{"compound": "bare W(110) vs. amorphous Si3N4 (4.3 nm⁻² NH2, 4.3 nm⁻² NH)", "system": "initial uptake of SiH3(NSi2H6) after the inhibitor (dimethylamino)trimethylsilane (100 Pa; a layer with a one-molecule gap in each cell wherever it stays), P_prec = 10 Pa", "method": "transition-state theory on optB88-vdW//r2SCAN+rVV10 (no better than guessing on published processes)", "remark": "r2SCAN+rVV10 missed its lab check on sticking probabilities; first steps on ideal surfaces, not a film's selectivity; one patch of a glass that a learned potential made; the slab has a lower form; this approach missed its lab check on selectivity; uptake on Si3N4 may be too low; uptake on W(110) may be too high", "decadic logarithm of the uptake rate ratio r(W(110))/r(Si3N4) at 150 °C": 8.4, "decadic logarithm of the uptake rate ratio r(W(110))/r(Si3N4) at 250 °C": 7.8, "decadic logarithm of the uptake rate ratio r(W(110))/r(Si3N4) at 350 °C": 7.4}